Simulation summary

DFT (PBE) run on AlB₂ (112̄0) surface (P6/mmm, No. 191), film thickness 10.5 Å finished: electronic density of states near the Fermi level (within about 0.2 eV) = 0.168 states/eV per atom
revPBE run on Ti₂AgIn (110) surface (P4mm, No. 99), film thickness 7.0 Å finished: electronic density of states near the Fermi level (within about 0.2 eV) = 1.390 states/eV per atom
DFT (PBEsol) run on InNbSi₂ (112̄0) surface (R3m, No. 160), film thickness 3.4 Å (remark: doubtful) finished: electronic density of states near the Fermi level (within about 0.2 eV) = 0.406 states/eV per atom
r²SCAN+SOC run on IrPtSi₂ (P2₁/m, No. 11) finished: electronic density of states near the Fermi level (within about 0.2 eV) = 0.123 states/eV per atom